Relaxed structures from a DFT study of Zn on Sn's site in SnO2 (P42/mnm)

They can include metastable forms and reference structures, such as a clean host or a free molecule. Learned potentials proposed many of the starting structures, and made any amorphous part.

A periodic cell (O80Sn39Zn, charge -1, net moment 1 μB), relaxed in HSE06:
120
Lattice="9.5191 -4.7596 -6.4013 -4.7596 -9.5191 6.4013 -9.5191 4.7596 -6.4013" pbc="T T T"
O 0.908 -0.921 -11.218
O 1.451 -3.308 -9.601
O -1.461 -1.468 -9.594
Sn -0.003 -0.004 -9.608
O -3.305 1.46 -9.606
O -3.816 -5.668 -8.001
O -0.928 -3.844 -8
O 3.827 -3.844 -8.023
Sn -2.395 -2.392 -8.001
Sn 2.38 -2.376 -8.005
O -3.835 -0.913 -7.991
O 0.914 -0.924 -8.001
O -5.673 0.932 -7.992
O -3.292 -8.06 -6.395
O -1.444 -6.228 -6.399
O 3.312 -6.198 -6.415
Sn -4.772 -4.778 -6.393
Sn -0.001 -4.763 -6.401
Sn 4.802 -4.712 -6.4
O -3.308 -3.306 -6.396
O 1.446 -3.299 -6.406
O 6.21 -3.305 -6.366
O -1.466 -1.467 -6.399
O -6.217 -1.445 -6.391
Sn -4.747 0.02 -6.392
Sn -0.011 -0.006 -6.397
O -8.054 1.443 -6.394
O -3.28 1.482 -6.388
O -5.68 -8.608 -4.788
O -0.913 -8.607 -4.788
O 3.857 -8.578 -4.818
Sn -7.144 -7.141 -4.846
Sn -2.374 -7.144 -4.797
Sn 2.407 -7.119 -4.803
Sn 7.134 -7.14 -4.796
O -3.795 -5.657 -4.784
O 0.931 -5.677 -4.803
O 5.665 -5.703 -4.79
O 3.809 -3.851 -4.791
O -5.66 -3.803 -4.784
O -0.921 -3.845 -4.799
Sn -7.161 -2.406 -4.812
Sn -2.384 -2.394 -4.798
Sn 2.368 -2.383 -4.799
O -8.604 -0.931 -4.801
O -3.842 -0.919 -4.786
O 0.909 -0.918 -4.791
O -5.685 0.925 -4.785
Sn -7.155 2.391 -4.799
O -1.472 -10.973 -3.207
Sn 0.022 -9.52 -3.176
Sn 4.743 -9.543 -3.202
O -3.306 -8.061 -3.201
O 6.214 -8.073 -3.202
O 1.472 -8.042 -3.212
O -6.22 -6.219 -3.205
O -1.446 -6.226 -3.198
O 3.308 -6.203 -3.191
Sn -9.534 -4.761 -3.208
Sn -4.764 -4.767 -3.204
Sn 0.004 -4.769 -3.198
Sn 4.764 -4.75 -3.201
O -8.076 -3.309 -3.194
O -3.304 -3.299 -3.193
O 1.455 -3.309 -3.197
O -10.968 -1.467 -3.201
O -6.27 -1.484 -3.201
O -1.457 -1.465 -3.212
Sn -4.845 -0.078 -3.197
Sn -9.524 -0.005 -3.2
O -3.333 1.427 -3.25
O 0.894 -10.445 -1.621
O -5.686 -8.604 -1.599
O -0.94 -8.585 -1.594
O 3.86 -8.578 -1.6
Sn -7.145 -7.141 -1.622
Sn -2.382 -7.145 -1.6
Sn 2.395 -7.142 -1.599
O -8.604 -5.679 -1.598
O -3.823 -5.673 -1.607
O 0.928 -5.683 -1.597
O -10.445 -3.841 -1.595
O -5.675 -3.827 -1.604
O -0.917 -3.838 -1.602
Sn -11.906 -2.379 -1.599
Sn -7.155 -2.398 -1.584
Sn -2.37 -2.367 -1.605
Sn 2.376 -2.382 -1.596
O -8.6 -0.928 -1.598
O -3.849 -0.925 -1.623
O 0.936 -0.939 -1.591
Zn 2.484 -11.795 -1.525
O -6.191 -6.19 -0.051
Sn 4.724 -14.248 -0.023
O -1.478 -10.985 0.004
Sn 0.022 -9.561 -0.027
O -3.322 -8.056 0.002
O 1.459 -8.063 -0.011
O -10.971 -6.229 0.006
O -1.461 -6.212 -0.003
Sn -9.525 -4.766 0.008
Sn 0 -4.762 0
Sn -4.733 -4.74 -0.009
O -8.06 -3.309 0.017
O -3.289 -3.294 -0.01
O -1.464 -1.466 0.005
O 3.34 -10.94 0.078
O 0.91 -10.433 1.611
O -5.71 -8.608 1.607
O -0.919 -8.603 1.577
Sn -7.053 -7.053 1.572
Sn -2.371 -7.145 1.594
O -8.605 -5.708 1.608
O -3.817 -5.674 1.585
O -0.922 -3.84 1.601
O -1.466 -10.981 3.201
Sn -4.765 -9.504 3.226
O -3.285 -8.063 3.193
O -6.202 -6.203 3.156
O -5.679 -8.621 4.782

A periodic cell (O80Sn39Zn, net moment 2 μB), relaxed in HSE06:
120
Lattice="9.5191 -4.7596 -6.4013 -4.7596 -9.5191 6.4013 -9.5191 4.7596 -6.4013" pbc="T T T"
O 0.951 -0.947 -11.248
O 1.482 -3.338 -9.622
O -1.463 -1.425 -9.594
Sn 0.081 -0.078 -9.635
O -3.296 1.461 -9.584
O 0.963 -0.961 -8.083
O -3.857 -5.673 -8.008
O -0.917 -3.845 -8.01
O 3.849 -3.841 -8.008
Sn -2.352 -2.367 -7.975
Sn 2.381 -2.389 -8.013
O -3.829 -0.92 -8.006
O -5.657 0.913 -7.993
O -3.31 -8.045 -6.402
O -1.47 -6.207 -6.402
O 3.297 -6.214 -6.402
Sn 0.002 -4.755 -6.402
Sn 4.76 -4.757 -6.402
Sn -4.771 -4.748 -6.402
O -3.314 -3.313 -6.402
O 1.472 -3.319 -6.402
O 6.237 -3.311 -6.402
O -6.218 -1.467 -6.402
O -1.468 -1.438 -6.402
Zn 0.221 -0.222 -6.402
Sn -4.745 -0.024 -6.402
O -8.037 1.428 -6.402
O -3.293 1.469 -6.402
O -5.662 -8.613 -4.784
O -0.96 -8.578 -4.785
O 3.826 -8.59 -4.807
Sn -7.123 -7.15 -4.795
Sn -2.402 -7.113 -4.792
Sn 2.371 -7.133 -4.802
Sn 7.142 -7.131 -4.796
O -3.857 -5.673 -4.796
O 0.91 -5.69 -4.799
O 5.685 -5.677 -4.801
O -5.698 -3.84 -4.797
O -0.917 -3.845 -4.794
O 3.849 -3.84 -4.796
Sn -7.152 -2.383 -4.803
Sn -2.352 -2.367 -4.829
Sn 2.381 -2.389 -4.791
O -8.607 -0.931 -4.806
O -3.829 -0.92 -4.798
O -5.657 0.913 -4.811
Sn -7.117 2.353 -4.809
O 0.963 -0.961 -4.721
O -1.431 -10.998 -3.22
Sn -0.022 -9.504 -3.188
Sn 4.762 -9.496 -3.205
O 1.446 -8.059 -3.203
O -3.34 -8.044 -3.189
O 6.227 -8.044 -3.19
O -6.22 -6.211 -3.183
O -1.478 -6.22 -3.181
O 3.298 -6.222 -3.199
Sn -0.005 -4.769 -3.195
Sn 4.761 -4.769 -3.2
Sn -9.542 -4.744 -3.215
Sn -4.757 -4.736 -3.198
O -8.074 -3.299 -3.2
O -3.292 -3.284 -3.213
O 1.481 -3.338 -3.182
O -10.998 -1.461 -3.222
O -6.221 -1.462 -3.204
O -1.463 -1.425 -3.21
Sn 0.081 -0.078 -3.17
Sn -9.524 -0.01 -3.208
Sn -4.758 -0.01 -3.203
O -3.296 1.461 -3.22
Sn 2.396 -11.91 -1.608
O 0.932 -10.448 -1.609
O -5.705 -8.573 -1.633
O -0.93 -8.605 -1.59
O 3.821 -8.6 -1.606
Sn -2.406 -7.154 -1.57
Sn -7.216 -7.055 -1.597
Sn 2.367 -7.142 -1.6
O -3.851 -5.666 -1.603
O 0.912 -5.691 -1.597
O -8.632 -5.626 -1.589
O -10.479 -3.819 -1.617
O -5.693 -3.831 -1.596
O -0.914 -3.819 -1.603
Sn -11.921 -2.353 -1.61
Sn -7.148 -2.374 -1.601
Sn -2.378 -2.372 -1.606
Sn 2.402 -2.407 -1.594
O -8.609 -0.93 -1.603
O -3.835 -0.918 -1.601
O 0.951 -0.947 -1.556
Sn 4.755 -14.267 -0.001
O -1.445 -11.001 -0.001
O 3.312 -10.99 -0.001
Sn 0.002 -9.543 -0.001
O 1.453 -8.073 -0.001
O -3.343 -8.036 -0.001
O -10.959 -6.227 -0.001
O -6.227 -6.212 -0.001
O -1.46 -6.196 -0.001
Sn -0.005 -4.756 -0.001
Sn -9.58 -4.702 -0.001
Sn -4.754 -4.748 -0.001
O -8.083 -3.288 -0.001
O -3.301 -3.29 -0.001
O -1.46 -1.45 -0.001
O 0.932 -10.448 1.608
O -5.705 -8.573 1.632
O -0.93 -8.605 1.588
Sn -2.406 -7.154 1.569
Sn -7.216 -7.055 1.596
O -3.851 -5.666 1.602
O -8.632 -5.627 1.587
O -0.914 -3.819 1.602
O -1.431 -10.998 3.219
O -3.34 -8.044 3.188
O -6.22 -6.211 3.181
O -5.662 -8.612 4.782

A periodic cell (O80Sn39Zn, charge +1, net moment 3 μB), relaxed in HSE06:
120
Lattice="9.5191 -4.7596 -6.4013 -4.7596 -9.5191 6.4013 -9.5191 4.7596 -6.4013" pbc="T T T"
O 0.949 -0.937 -11.177
O 1.462 -3.295 -9.624
O -1.438 -1.49 -9.622
O -3.334 1.466 -9.588
O -3.848 -5.69 -8.005
O -0.894 -3.838 -8.009
O 3.828 -3.842 -8.017
Sn -2.354 -2.405 -7.992
Sn 2.369 -2.361 -8.011
O -3.801 -0.948 -8.018
O 0.9 -0.906 -8.023
O -5.651 0.862 -7.988
Zn -4.856 -9.099 -6.402
O -3.22 -8.052 -6.402
O -1.427 -6.184 -6.402
O 3.313 -6.215 -6.402
Sn -4.764 -4.775 -6.402
Sn 0.031 -4.761 -6.402
Sn 4.735 -4.736 -6.402
O -3.291 -3.319 -6.402
O 1.462 -3.284 -6.402
O 6.194 -3.297 -6.402
O -6.2 -1.477 -6.402
O -1.445 -1.47 -6.402
Sn -4.706 -0.065 -6.402
Sn 0.007 -0.006 -6.402
O -8.07 1.475 -6.402
O -3.326 1.455 -6.402
O -0.915 -8.586 -4.794
O 3.86 -8.588 -4.804
Sn 7.085 -7.197 -4.756
Sn -7.159 -7.141 -4.795
Sn -2.368 -7.122 -4.815
Sn 2.39 -7.14 -4.801
O -3.848 -5.69 -4.799
O 0.947 -5.673 -4.792
O 5.717 -5.681 -4.829
O -5.687 -3.852 -4.805
O -0.894 -3.838 -4.795
O 3.828 -3.842 -4.787
Sn -7.13 -2.39 -4.802
Sn -2.354 -2.405 -4.811
Sn 2.369 -2.361 -4.793
O -8.584 -0.914 -4.802
O -3.801 -0.948 -4.785
O 0.9 -0.906 -4.78
O -5.651 0.861 -4.816
Sn -7.054 2.301 -4.807
O -5.746 -8.594 -4.739
O -1.459 -10.979 -3.22
Sn 0.003 -9.51 -3.202
Sn 4.737 -9.543 -3.197
Sn -4.841 -9.449 -3.173
O -3.299 -8.082 -3.221
O 1.466 -8.058 -3.202
O 6.21 -8.093 -3.173
O -6.249 -6.209 -3.184
O -1.461 -6.208 -3.194
O 3.325 -6.231 -3.201
Sn -9.516 -4.75 -3.201
Sn -4.782 -4.783 -3.206
Sn 0.01 -4.764 -3.198
Sn 4.78 -4.781 -3.211
O -8.053 -3.299 -3.201
O -3.309 -3.333 -3.23
O 1.462 -3.295 -3.179
O -6.194 -1.471 -3.202
O -1.438 -1.49 -3.182
O -10.98 -1.448 -3.208
Sn -9.509 -0.005 -3.204
Sn -4.739 -0.022 -3.191
O -3.334 1.466 -3.216
Sn 2.36 -11.901 -1.608
O 0.911 -10.438 -1.602
O -5.715 -8.582 -1.563
O -0.927 -8.599 -1.604
O 3.832 -8.611 -1.597
Sn -7.174 -7.128 -1.592
Sn -2.385 -7.15 -1.606
Sn 2.389 -7.149 -1.601
O -8.621 -5.676 -1.592
O -3.841 -5.689 -1.602
O 0.935 -5.673 -1.6
O -10.434 -3.827 -1.609
O -5.66 -3.829 -1.598
O -0.905 -3.804 -1.579
Sn 2.465 -2.459 -1.596
Sn -11.887 -2.363 -1.588
Sn -7.129 -2.381 -1.601
Sn -2.434 -2.438 -1.647
O -8.572 -0.913 -1.61
O -3.803 -0.922 -1.573
O 0.949 -0.937 -1.626
O -1.472 -10.968 -0.001
O 3.298 -10.996 -0.001
Sn -0.004 -9.515 -0.001
O -3.304 -8.064 0
O 1.449 -8.051 -0.001
O -10.984 -6.22 -0.001
O -6.247 -6.204 -0.001
O -1.463 -6.219 -0.001
Sn -4.771 -4.78 -0.001
Sn 0.005 -4.784 0
Sn -9.529 -4.733 -0.001
O -8.052 -3.295 -0.001
O -3.287 -3.309 -0.001
O -1.374 -1.467 -0.001
O 0.911 -10.438 1.601
O -5.715 -8.582 1.562
O -0.927 -8.599 1.603
Sn -7.174 -7.128 1.591
Sn -2.385 -7.15 1.605
O -8.621 -5.676 1.591
O -3.841 -5.689 1.601
O -0.905 -3.805 1.578
O -1.459 -10.978 3.219
Sn -4.841 -9.449 3.172
O -3.299 -8.082 3.22
O -6.249 -6.209 3.183
O -5.746 -8.593 4.737

A periodic cell (O80Sn39Zn, net moment 2 μB), relaxed in HSE06:
120
Lattice="9.5191 -4.7596 -6.4013 -4.7596 -9.5191 6.4013 -9.5191 4.7596 -6.4013" pbc="T T T"
O 0.943 -0.946 -11.171
O 1.458 -3.308 -9.622
O -1.421 -1.474 -9.616
O -3.331 1.48 -9.584
O -3.845 -5.674 -8.01
O -0.904 -3.846 -8.008
O 3.825 -3.83 -8.011
Sn -2.36 -2.406 -8.012
Sn 2.361 -2.368 -8.01
O -3.802 -0.941 -8.019
O 0.9 -0.906 -8.02
O -5.649 0.867 -7.991
O -3.294 -8.081 -6.402
O -1.448 -6.205 -6.402
O 3.304 -6.205 -6.402
Sn -4.763 -4.763 -6.402
Sn 0.009 -4.77 -6.402
Sn 4.756 -4.736 -6.402
O -3.292 -3.312 -6.402
O 1.446 -3.288 -6.402
O 6.202 -3.277 -6.402
O -6.197 -1.471 -6.402
O -1.452 -1.473 -6.402
Sn -4.701 -0.057 -6.402
Sn 0.002 -0.011 -6.402
O -8.054 1.453 -6.402
O -3.322 1.468 -6.402
O -0.933 -8.599 -4.798
O 3.845 -8.588 -4.806
Sn -2.41 -7.152 -4.829
Sn -7.143 -7.13 -4.792
Sn 2.39 -7.136 -4.804
Sn 7.163 -7.124 -4.833
O -3.845 -5.674 -4.795
O 0.936 -5.678 -4.797
O 5.687 -5.673 -4.813
O -5.672 -3.829 -4.8
O -0.904 -3.846 -4.797
O 3.826 -3.83 -4.794
Sn -7.132 -2.385 -4.802
Sn -2.36 -2.406 -4.793
Sn 2.361 -2.368 -4.795
O -8.588 -0.928 -4.807
O -3.802 -0.941 -4.786
O 0.901 -0.906 -4.784
O -5.649 0.867 -4.814
Sn -7.064 2.296 -4.806
O -5.725 -8.557 -4.722
O -1.466 -10.98 -3.221
Sn -0.003 -9.509 -3.203
Sn 4.763 -9.509 -3.208
Sn -4.843 -9.441 -3.17
O -3.298 -8.093 -3.21
O 1.459 -8.057 -3.204
O 6.236 -8.058 -3.222
O -6.243 -6.181 -3.182
O -1.469 -6.235 -3.213
O 3.312 -6.22 -3.2
Sn -0.005 -4.783 -3.198
Sn 4.78 -4.775 -3.216
Sn -9.522 -4.749 -3.2
Sn -4.757 -4.749 -3.196
O -8.06 -3.297 -3.199
O -3.283 -3.299 -3.181
O 1.458 -3.308 -3.183
O -10.989 -1.475 -3.19
O -6.207 -1.46 -3.203
O -1.421 -1.475 -3.189
Sn -9.524 -0.023 -3.205
Sn -4.739 -0.015 -3.188
O -3.331 1.48 -3.22
Sn 2.376 -11.889 -1.612
O 0.909 -10.438 -1.607
O -5.712 -8.572 -1.557
O -0.927 -8.601 -1.602
O 3.847 -8.589 -1.604
Sn -7.164 -7.112 -1.594
Sn -2.384 -7.147 -1.607
Sn 2.387 -7.145 -1.601
O -8.624 -5.672 -1.592
O -3.848 -5.7 -1.604
O 0.931 -5.688 -1.596
O -0.911 -3.853 -1.604
O -10.452 -3.839 -1.605
O -5.674 -3.828 -1.597
Sn 2.455 -2.464 -1.598
Sn -11.929 -2.393 -1.574
Sn -7.129 -2.376 -1.6
Sn -2.356 -2.365 -1.571
O -8.583 -0.919 -1.606
O -3.832 -0.914 -1.59
O 0.943 -0.946 -1.633
Zn 4.536 -14.057 -0.001
O -1.479 -10.967 -0.001
O 3.286 -10.96 -0.001
Sn -0.003 -9.522 -0.001
O -3.302 -8.069 -0.001
O 1.46 -8.065 -0.001
O -10.988 -6.228 -0.001
O -6.244 -6.187 -0.001
O -1.461 -6.229 -0.001
Sn -4.757 -4.762 -0.001
Sn -0.008 -4.771 -0.001
Sn -9.536 -4.735 -0.001
O -8.063 -3.292 -0.001
O -3.302 -3.323 -0.001
O -1.419 -1.483 -0.001
O 0.909 -10.438 1.605
O -5.713 -8.572 1.554
O -0.927 -8.601 1.6
Sn -7.164 -7.112 1.592
Sn -2.384 -7.147 1.605
O -8.624 -5.672 1.59
O -3.848 -5.7 1.602
O -0.911 -3.853 1.601
O -1.466 -10.979 3.219
Sn -4.843 -9.441 3.168
O -3.298 -8.093 3.208
O -6.243 -6.181 3.18
O -5.725 -8.557 4.72

A periodic cell (O80Sn39Zn, charge -1, net moment 1 μB), relaxed in HSE06:
120
Lattice="9.5191 -4.7596 -6.4013 -4.7596 -9.5191 6.4013 -9.5191 4.7596 -6.4013" pbc="T T T"
O 0.923 -0.923 -11.198
O 1.486 -3.348 -9.619
O -1.465 -1.463 -9.615
O -3.32 1.471 -9.614
O 0.962 -0.964 -8.081
O -3.846 -5.691 -8.008
O -0.918 -3.85 -8.009
O 3.837 -3.835 -8.008
Sn 2.365 -2.371 -8.011
Sn -2.345 -2.347 -7.98
O -3.842 -0.919 -8.007
O -5.671 0.905 -7.993
Zn 0.107 -0.108 -6.477
Sn -4.758 -9.517 -6.38
O -3.296 -8.058 -6.404
O -1.457 -6.217 -6.407
O 3.298 -6.215 -6.403
Sn -4.758 -4.759 -6.406
Sn 0.004 -4.756 -6.404
Sn 4.751 -4.748 -6.403
O -3.316 -3.319 -6.411
O 1.475 -3.327 -6.402
O 6.23 -3.308 -6.412
O -6.214 -1.466 -6.401
O -1.478 -1.464 -6.384
Sn -4.744 -0.013 -6.397
O -8.049 1.44 -6.395
O -3.301 1.465 -6.379
O -5.676 -8.597 -4.798
O -0.926 -8.586 -4.808
O 3.835 -8.594 -4.802
Sn -7.126 -7.148 -4.801
Sn -2.378 -7.128 -4.794
Sn 2.378 -7.138 -4.802
Sn 7.139 -7.139 -4.795
O -3.838 -5.677 -4.802
O 0.917 -5.694 -4.801
O 5.675 -5.682 -4.81
O -0.92 -3.858 -4.793
O -5.685 -3.838 -4.805
O 3.829 -3.838 -4.8
Sn -7.145 -2.387 -4.804
Sn -2.361 -2.378 -4.827
Sn 2.36 -2.366 -4.8
O -8.602 -0.937 -4.804
O -3.842 -0.926 -4.79
O 0.94 -0.941 -4.757
O -5.675 0.921 -4.809
Sn -7.144 2.38 -4.798
O -1.42 -11.002 -3.218
Sn -4.758 -9.518 -3.156
Sn -0.023 -9.501 -3.19
Sn 4.775 -9.507 -3.203
O -3.29 -8.053 -3.212
O 1.452 -8.058 -3.201
O 6.222 -8.051 -3.185
O -6.227 -6.192 -3.211
O -1.46 -6.224 -3.178
O 3.303 -6.221 -3.202
Sn -9.495 -4.79 -3.199
Sn -4.759 -4.751 -3.203
Sn -0.003 -4.772 -3.195
Sn 4.763 -4.758 -3.206
O -8.054 -3.314 -3.199
O -3.294 -3.292 -3.211
O 1.469 -3.326 -3.186
O -10.983 -1.47 -3.214
O -6.222 -1.463 -3.204
O -1.465 -1.432 -3.208
Sn 0.09 -0.09 -3.173
Sn -9.52 -0.009 -3.205
Sn -4.77 0.001 -3.204
O -3.296 1.459 -3.216
Sn 2.403 -11.915 -1.61
O 0.938 -10.445 -1.611
O -5.681 -8.593 -1.636
O -0.921 -8.602 -1.59
O 3.826 -8.608 -1.608
Sn -7.088 -7.185 -1.602
Sn -2.419 -7.165 -1.574
Sn 2.38 -7.142 -1.6
O -8.574 -5.695 -1.587
O -3.843 -5.665 -1.605
O 0.931 -5.681 -1.597
O -10.445 -3.843 -1.617
O -5.676 -3.829 -1.596
O -0.914 -3.82 -1.603
Sn -11.902 -2.377 -1.608
Sn -7.139 -2.383 -1.601
Sn -2.382 -2.372 -1.605
Sn 2.402 -2.41 -1.592
O 0.953 -0.952 -1.55
O -8.604 -0.939 -1.603
O -3.843 -0.917 -1.603
O -1.436 -11.003 -0.001
O 3.315 -10.989 -0.01
Sn 0 -9.538 -0.001
O 1.459 -8.071 -0.004
O -3.302 -8.037 0.02
O -10.963 -6.228 0.003
O -6.22 -6.21 0.02
O -1.443 -6.203 -0.007
Sn -4.752 -4.763 0.003
Sn -0.002 -4.76 -0.001
Sn -9.534 -4.747 -0.017
O -8.063 -3.302 -0.002
O -3.3 -3.298 -0.001
O -1.461 -1.457 -0.002
O 0.94 -10.451 1.591
O -5.71 -8.569 1.649
O -0.899 -8.614 1.611
Sn -2.377 -7.164 1.575
Sn -7.214 -7.058 1.596
O -3.831 -5.67 1.606
O -8.62 -5.632 1.601
O -0.918 -3.837 1.6
O -1.435 -11 3.217
O -3.325 -8.056 3.193
O -6.212 -6.217 3.184
O -5.654 -8.622 4.787

A periodic cell (O80Sn39Zn, charge -2), relaxed in HSE06:
120
Lattice="9.5191 -4.7596 -6.4013 -4.7596 -9.5191 6.4013 -9.5191 4.7596 -6.4013" pbc="T T T"
O 0.915 -0.923 -11.22
O 1.446 -3.291 -9.604
O -1.462 -1.477 -9.598
Sn -0.004 -0.01 -9.61
O -3.297 1.465 -9.603
O -3.809 -5.667 -8.004
O -0.927 -3.845 -8.004
O 3.814 -3.847 -8.004
Sn -2.403 -2.401 -8.004
Sn 2.392 -2.377 -8.004
O -3.839 -0.921 -8.004
O 0.921 -0.926 -8.004
O -5.678 0.933 -8.004
O -3.281 -8.065 -6.396
O -1.441 -6.223 -6.403
O 3.314 -6.189 -6.402
Sn -4.792 -4.797 -6.401
Sn 0.002 -4.757 -6.403
Sn 4.796 -4.717 -6.401
O -3.309 -3.326 -6.402
O 1.446 -3.291 -6.403
O 6.2 -3.314 -6.355
O -1.462 -1.477 -6.409
O -6.216 -1.44 -6.411
Sn -4.752 0.014 -6.402
Sn -0.003 -0.01 -6.397
O -8.059 1.455 -6.406
O -3.297 1.465 -6.404
Sn -7.137 -7.137 -4.855
O -5.675 -8.612 -4.79
O -0.91 -8.591 -4.788
O 3.861 -8.567 -4.819
Sn 7.122 -7.153 -4.8
Sn -2.372 -7.143 -4.799
Sn 2.402 -7.121 -4.806
O -3.805 -5.669 -4.789
O 0.928 -5.673 -4.803
O 5.663 -5.707 -4.787
O -5.658 -3.807 -4.787
O -0.923 -3.842 -4.803
O 3.81 -3.846 -4.789
Sn -7.117 -2.362 -4.8
Sn -2.397 -2.393 -4.806
Sn 2.377 -2.372 -4.799
O -8.591 -0.913 -4.802
O -3.856 -0.948 -4.819
O 0.915 -0.923 -4.788
O -5.709 0.914 -4.817
Sn -7.143 2.388 -4.807
O -3.319 1.446 -3.251
O -1.474 -10.969 -3.21
Sn 4.728 -9.557 -3.205
Sn 0.032 -9.536 -3.181
O -3.305 -8.062 -3.203
O 6.21 -8.085 -3.204
O 1.467 -8.036 -3.214
O -6.217 -6.22 -3.202
O -1.455 -6.21 -3.2
O 3.303 -6.199 -3.195
Sn -4.762 -4.769 -3.204
Sn 0.002 -4.757 -3.201
Sn -9.511 -4.745 -3.208
Sn 4.767 -4.745 -3.204
O -8.052 -3.278 -3.197
O -3.298 -3.315 -3.195
O 1.46 -3.304 -3.2
O -10.96 -1.464 -3.203
O -1.462 -1.479 -3.214
O -6.205 -1.43 -3.204
Sn -9.517 0.002 -3.203
Sn -4.723 0.042 -3.205
Zn 2.382 -11.897 -1.602
O 0.901 -10.407 -1.602
O -5.68 -8.608 -1.602
O -0.934 -8.572 -1.602
O 3.861 -8.573 -1.602
Sn -7.137 -7.137 -1.602
Sn -2.379 -7.144 -1.602
Sn 2.389 -7.146 -1.602
O -8.594 -5.666 -1.602
O -3.837 -5.688 -1.602
O 0.925 -5.679 -1.602
O -10.435 -3.829 -1.602
O -5.676 -3.834 -1.602
O -0.921 -3.835 -1.602
Sn -11.907 -2.378 -1.602
Sn -7.111 -2.354 -1.602
Sn -2.384 -2.368 -1.602
Sn 2.384 -2.37 -1.602
O -8.587 -0.91 -1.602
O -3.856 -0.942 -1.602
O 0.939 -0.942 -1.602
O -1.474 -10.969 0.006
O 3.324 -10.96 0.047
Sn 0.032 -9.536 -0.024
O -3.305 -8.063 -0.001
O 1.467 -8.036 0.01
O -10.969 -6.212 -0.002
O -6.217 -6.22 -0.003
O -1.455 -6.21 -0.004
Sn -4.762 -4.769 0
Sn 0.002 -4.757 -0.004
Sn -9.511 -4.745 0.004
O -8.052 -3.278 -0.008
O -3.298 -3.315 -0.01
O -1.462 -1.479 0.01
O 0.92 -10.422 1.612
O -5.675 -8.612 1.585
O -0.91 -8.591 1.583
Sn -2.372 -7.143 1.594
O -8.599 -5.662 1.585
O -3.805 -5.669 1.584
O -0.923 -3.842 1.599
Sn -7.137 -7.137 1.651
O -6.195 -6.201 3.15
O -1.449 -10.971 3.198
Sn -4.787 -9.498 3.22
O -3.281 -8.065 3.191
O -5.656 -8.626 4.799
Sn -4.787 -9.498 6.378
